Task: estimate the r2SCAN+rVV10 result for Zn at the coincidence interface of Mo(110) with two sheets of graphene (substituting for Mo 1.1 Å from the interface plane, one solute atom per 1.12 nm², matched at 16:22 surface cells, rotated by 6.2°, graphene strained by -0.1% and -2.6%) (remark: not checked against measurements; an idealized interface, with no sites tried inside the graphene).
Answer: segregation energy from a substitutional site in bulk Mo (negative if bound) -0.81 eV

Q: What does r2SCAN meta-GGA give for Ar at the bcc Mo Σ9 (114)[1-10] symmetric tilt GB (Mo substitutional site, 1.4 Å off the boundary plane, 1 solute/0.84 nm²) (remark: this method missed its lab check)?
A: The segregation energy from a substitutional site in bulk Mo (negative if bound) is -2.30 eV.

Q: What does RPBE give for Hf at the Mo(110)/bcc Ta(110) coincidence interface (area per solute 0.63 nm², surface cell ratio 9:8, relative rotation 19.5°, residual Ta strain 1.1% / 1.1%) (remark: not checked against measurements; an idealized interface, with no sites tried inside the Ta; an atom of the conductor has entered the other material)?
A: The segregation energy from a substitutional site in bulk Mo (negative if bound) (most stable site) is 0.15 eV.

Q: What does r2SCAN meta-GGA give for V at the Mo/β-Si3N4 coincidence phase boundary, (110) plane of Mo against (0001) plane of β-Si3N4 (solute on the most open Mo site, one per 1.05 nm², 15:2 cell match, 19.5° rotation, Si3N4 strain 3.6% and 1.5%) (remark: not checked against measurements; an idealized interface, with no sites tried inside the Si3N4)?
A: The segregation energy from a substitutional site in bulk Mo (negative if bound) is 0.11 eV.